{"formula": "BuPO3H2 adsorbed on bare Ru(0001)", "case": "non-dissociative adsorption, θ = 0.63 nm⁻²", "xc": "r2SCAN+rVV10", "surface distortion energy [eV]": 0.05, "deformation energy of the adsorbate [eV]": 0.17, "interaction energy between the distorted adsorbate and distorted surface [eV]": -2.03, "non-local van der Waals contribution to the adsorption energy [eV]": -0.70}
{"formula": "the gas-phase dissociative ionization e⁻ + BCl2(AsH3) → BCl(AsH3) + Cl⁺ + 2 e⁻", "xc": "r2SCAN-D4//ωB97X-D3(BJ)", "remark": "not checked against measurements; a ligand is only loosely held, with no true bond", "0 K thermochemical limit for the reaction [eV]": 17.31}
{"formula": "a free-standing (101) film of 3 cation layers cut from tetragonal (P42/nmc) Hf0.5Zr0.5O2", "case": "indexed on a 3.6 × 3.6 × 5.2 Å cell, Hf and Zr in alternate planes, with 4 H2O taken up on each face per 45 Å² cell", "xc": "PBEsol on r2SCAN+rVV10 geometries", "remark": "not checked against measurements; it may have no barrier to the lower form; sensitive to the arrangement of H; only metastable", "size of the vacuum-level shift from one face to the other [eV]": 0.02}
{"formula": "gaseous AlHPh", "case": "name: hydrido(phenyl)aluminium", "xc": "r2SCAN-D4//ωB97X-D3(BJ)", "remark": "not checked against measurements", "vertical IP [eV]": 7.37, "ionization energy (adiabatic) [eV]": 6.58, "vertical electron affinity [eV]": 0.78, "adiabatic EA [eV]": 1.04, "anion VDE [eV]": 1.34}
{"formula": "Si–O bond cleavage in Si(OSiH3)2Cl-OSiH3 (a cluster model of SiO2) by F⁻ in aqueous solution", "case": "1 M etchant, 3 more waters treated explicitly, associative channel", "xc": "r2SCAN-D4/SMD//B3LYP-D4", "remark": "this method missed its lab check; the change with temperature is unreliable; a lower path may exist", "lg(k/s⁻¹) per bond from Eyring theory at 80 °C and c(etchant) = 1 mol/L": -1.1}
{"formula": "α-quartz silica", "case": "Sc substitutional on Si (ScSi), charge 0, spin 1/2, about C1 symmetry, nucleus: Sc with 4 O at 1.89 to 2.11 Å, part of the defect, 2.11 Å from the atom with the most spin", "xc": "PBEsol on HSE06 geometries", "remark": "HSE06, which gave the structure, may spread the hole too far", "Voronoi atomic spin population ρ [electrons]": -0.018}
{"formula": "CO2* → CO* + O* on Co(0001)", "xc": "r2SCAN+rVV10//rev-vdW-DF2", "remark": "not checked against measurements", "ΔE_rxn (species adsorbed separately) [eV]": -1.07}
{"formula": "NH2/NH-terminated amorphous Si3N4 (4.3 NH2/nm², 4.3 NH/nm²)", "case": "tricarbonyl(cycloheptatriene)molybdenum adsorbed on a full inhibitor layer of acetic acid (bound by AcOH + NH2* → C2H3O2* + NH3; 4.3 per nm²), less one molecule per cell,, 1.16 nm² surface unit cell", "xc": "transition-state theory on optB88-vdW//r2SCAN+rVV10", "remark": "not checked against measurements; one patch of a glass that a learned potential made; the slab has a lower form; with estimated vibrations", "Arrhenius desorption activation energy of the intact molecule at 250 °C [eV]": 0.95, "log10(k_des/s⁻¹) for molecular desorption at 150 °C": 6.7, "log10(k_des/s⁻¹) for molecular desorption at 250 °C": 8.8, "log10(k_des/s⁻¹) for molecular desorption at 350 °C": 10.3}
{"formula": "CHC* → C2* + H* on Mo(321)", "xc": "optB88-vdW//rev-vdW-DF2", "remark": "the same calculation in rev-vdW-DF2 missed its lab check", "forward activation barrier from the adsorbed reactant [eV]": 0.76}
{"formula": "reaction Ti(C6H6)* → Ti* + C6H6* on Si-terminated C49-TiSi2(021) (axes a < c < b)", "xc": "optB88-vdW//rev-vdW-DF2", "remark": "the same calculation in rev-vdW-DF2 missed its lab check; only an estimate, as no saddle converged", "forward activation barrier from the adsorbed reactant [eV]": 2.03}
{"formula": "the gas-phase reaction TeH(nPr) → TeH2 + propene", "xc": "ωB97M-V//PBE0-D3(BJ)", "remark": "not checked against measurements; spin-contaminated", "one-step enthalpy of the transition state relative to the reactants at 298 K [kJ mol⁻¹]": 216.8, "ΔG^‡ for one step at 298 K, 1 bar [kJ mol⁻¹]": 209, "ΔG^‡ for one step at 500 K, 1 bar [kJ mol⁻¹]": 204, "ΔG^‡ for one step at 700 K, 1 bar [kJ mol⁻¹]": 200}
{"formula": "single Ru atom on freestanding 1H-MoS2 monolayer with two adjacent S vacancies in the top S layer", "case": "landing site for approach from below", "xc": "r2SCAN+rVV10", "net atomic charge of Ru from Bader analysis [e]": 0.48, "Hirshfeld magnetic moment of Ru [μ_B]": 1.62, "net spin magnetization [μ_B]": 2, "nearest-neighbour Ru–S distance [Å]": 2.24, "nearest-neighbour Ru–Mo distance [Å]": 2.82}